1. bare monoclinic ZrO2(-111), Ta atom (bonded to 5 N, and to O of the surface) of intact adsorbed Ta(NMe2)5, coverage 0.75 per nm²: r2SCAN+rVV10 (remark: partly dissociated, with a bond stretched by over 18%) shortest bond length Ta-N 2.01 Å, longest bond length Ta-N 2.45 Å, bond length Ta-O (to the surface) 1.98 Å, height above the adsorbate-free surface's top heavy atom 2.0 Å
2. bare cubic TaN(100), distorted, surface Ta atom (bonded to 5 N, and to Ge of the adsorbate; 0.6 Å below the adsorbate-free surface's top heavy atom) beside reacted GeCl4 (split into Cl2Ge (on Ta) and 2 × Cl (on Ta)), coverage 0.65 per nm²: r2SCAN+rVV10 (remark: the thin slab distorts; the surface is metastable, as it has a lower form; other products may be lower) shortest bond length Ta-N 2.18 Å, longest bond length Ta-N 2.30 Å, bond length Ta-Ge (to the adsorbate) 2.74 Å